DFT results

Formula	Space group	Method	Remark	Energy of mixing from In3P2As and In3P2Sb in the Pmm2 structure [meV/atom]
In6P4SbAs	Pm	r2SCAN+D4	doubtful: it includes the strain energy of another functional's geometry	1.061